First-principles data

compound	space group	theory	remark	mixing enthalpy with respect to I$\bar{4}$m2 In$_2$GaPAs$_2$ and I$\bar{4}$m2 In$_2$GaNAs$_2$ [meV per atom]
Ga$_2$In$_4$PNAs$_4$	C222, orthorhombic	hybrid DFT (HSE06)	doubtful: it includes the strain energy of another functional's geometry	-0.106